DFT results

DFT (PBEsol) gives Ba2ZrSnO6 [Fm-3m] a mixing energy relative to BaZrO3 and BaSnO3 in the I4/mcm structure of -28.48 meV atom⁻¹.